crystal & case & method & remark & Gibbs free energy change on adsorption (harmonic) at 200 °C and 10 Pa [eV] & Gibbs free energy change on adsorption (harmonic) at 300 °C and 10 Pa [eV] & Gibbs free energy change on adsorption (harmonic) at 400 °C and 10 Pa [eV] \\
\hline
SiF3CH3 adsorbed on Si-terminated ZrSi2(021) (axes c < a < b) & - & rev-vdW-DF2 & this method missed its lab check on binding energies & 0.85 & 1.07 & 1.29 \\
HF* on Al-terminated Ni$_{2}$Al$_{3}$(10$\bar{1}$1) & - & r²SCAN+rVV10//rev-vdW-DF2 & the same calculation in rev-vdW-DF2 missed its lab check on binding energies & 0.52 & 0.72 & 0.93 \\
Al(CH$_{3}$CH(CH$_{2}$)CH$_{3}$)2Br adsorbed on the aluminum-terminated (110) face of D0₂₃-type ZrAl$_{3}$ & - & r²SCAN+rVV10//rev-vdW-DF2 & the same calculation in rev-vdW-DF2 missed its lab check on binding energies; some starts fell apart, so it may be short-lived & -0.36 & -0.06 & 0.24 \\
Al(C$_{2}$H$_{5}$)$_{2}$(acac) on Al-terminated NiAl(100) & acac: acetylacetonate & r²SCAN+rVV10//rev-vdW-DF2 & the same calculation in rev-vdW-DF2 missed its lab check on binding energies & -1.98 & -1.65 & -1.32 \\
CH$_{3}$I adsorbed on the TiSi$_{2}$ (131) facet terminated by silicon and titanium (C54 structure, a axis shortest, c axis longest) & - & optB88-vdW//rev-vdW-DF2 & the same calculation in rev-vdW-DF2 missed its lab check on binding energies & 0.00 & 0.22 & 0.44 \\
RuH2(PF3)4 adsorbed on Al/Ru-terminated RuAl(110) & - & optB88-vdW//rev-vdW-DF2 & the same calculation in rev-vdW-DF2 missed its lab check on binding energies; a pose with a barely broken bond is lower; some starts fell apart, so it may be short-lived & 0.06 & 0.36 & 0.65 \\
AlH2(Me-amd) adsorbed on Al/Cu-terminated η2-CuAl(001) (axes b < c < a) & Me-amd: N,N'-dimethylacetamidinate & r²SCAN+rVV10//rev-vdW-DF2 & the same calculation in rev-vdW-DF2 missed its lab check on binding energies & -0.89 & -0.54 & -0.20 \\
adsorbed CH$_{3}$CH(CH$_{3}$)NCCH$_{2}$ on Ni–Si-terminated NiSi(010) (lattice constants ordered b < a < c) & - & r²SCAN+rVV10//rev-vdW-DF2 & the same calculation in rev-vdW-DF2 missed its lab check on binding energies & -1.81 & -1.50 & -1.20 \\
atomic Cl adsorbed on Al/Cu-terminated θ-CuAl2(101) & - & r²SCAN+rVV10//rev-vdW-DF2 & the same calculation in rev-vdW-DF2 missed its lab check on binding energies & -3.02 & -2.81 & -2.61 \\
HCHO adsorbed on the Ir(100) surface & - & rev-vdW-DF2 & this method missed its lab check on binding energies & -0.22 & 0.04 & 0.31 \\
SiH$_{2}$F$_{2}$ adsorbate on the Si termination of HfSi(210) (axis convention b < c < a) & - & rev-vdW-DF2 & this method missed its lab check on binding energies; some starts fell apart, so it may be short-lived & -0.09 & 0.17 & 0.43 \\
Pt(CH$_{2}$CHCH$_{2}$)$_{2}$ adsorbed on the Pt(111) surface & - & optB88-vdW//rev-vdW-DF2 & the same calculation in rev-vdW-DF2 missed its lab check on binding energies & -1.83 & -1.53 & -1.23 \\
SiH$_{2}$(CH$_{3}$)$_{2}$ adsorbed on the W(110) surface & - & rev-vdW-DF2 & this method missed its lab check on binding energies & -1.09 & -0.83 & -0.57 \\
CH$_{2}$CO adsorbed on the Rh(100) surface & - & optB88-vdW//rev-vdW-DF2 & the same calculation in rev-vdW-DF2 missed its lab check on binding energies & -0.81 & -0.53 & -0.25 \\
SiBr$_{2}$I$_{2}$ surface species on tetragonal MoSi$_{2}$(110) with Mo and Si in the outermost layer & - & r²SCAN+rVV10//rev-vdW-DF2 & the same calculation in rev-vdW-DF2 missed its lab check on binding energies & -1.47 & -1.20 & -0.93 \\
HN(CH$_{3}$)$_{2}$ adsorbed on the (010) surface of ScSi with mixed Sc/Si termination (lattice parameters c < a < b) & - & optB88-vdW//rev-vdW-DF2 & the same calculation in rev-vdW-DF2 missed its lab check on binding energies & -0.02 & 0.22 & 0.46 \\
SiF$_{2}$I$_{2}$ on Si/Ti-terminated Ti$_{5}$Si$_{3}$(0001) & - & rev-vdW-DF2 & this method missed its lab check on binding energies; the program warned about an electronic state; an adsorbate has partly split & -1.36 & -1.09 & -0.83 \\
I(ads) as an atomic adsorbate on Si-terminated Mo$_{5}$Si$_{3}$(110) & - & rev-vdW-DF2 & this method missed its lab check on binding energies & -2.09 & -1.88 & -1.68 \\